First-principles data

We ran HSE06 + a hydrogenic model with r2SCAN's band mass on boron on a lattice site in diamond cubic silicon [#227] (remark: not checked against measurements) and found that its (0/-1) defect level above the top of the valence band is 0.05 eV and its (0/-1) defect level below the bottom of the conduction band is 1.09 eV. As measured, Si (Fd-3m) has a defect level above the valence band of 0.045 eV (for B, shallow acceptor). As measured, Si (diamond, Fd-3m) has a defect level above the valence band of 0.045 eV (for B, acceptor).
When substitutional nitrogen on the oxygen site in monoclinic hafnium dioxide (O site, CN = 4 (Hf), d_avg = 2.20 Å, M = 1 μB (q = 0), 0 μB (q = -1), metastable at q = 0) is calculated with HISS (remark: one charge is never the lowest (negative U); this method missed its lab check), the (0/-1) defect level above the top of the valence band is 2.09 eV and the (0/-1) defect level below the bottom of the conduction band is 4.48 eV.
When substitutional arsenic on the selenium site in orthorhombic germanium monoselenide is calculated with r2SCAN+rVV10 with HSE06 band edges (remark: may be too deep; only probably shallow; this method missed its lab check), the (0/-1) defect level above the top of the valence band is 0.04 eV and the (0/-1) defect level below the bottom of the conduction band is 1.31 eV.
When substitutional rhodium on the magnesium site in magnesia [#225] is calculated with HSE06 hybrid DFT (remark: less sure for a partly filled d or f shell; the host's gap may be too narrow), the (+2/+1) defect level above the top of the valence band is 0.66 eV, the (+2/+1) defect level below the bottom of the conduction band is 5.88 eV, the (+1/0) defect level above the top of the valence band is 3.71 eV, the (+1/0) defect level below the bottom of the conduction band is 2.83 eV, the (0/-1) defect level above the top of the valence band is 4.46 eV and the (0/-1) defect level below the bottom of the conduction band is 2.08 eV.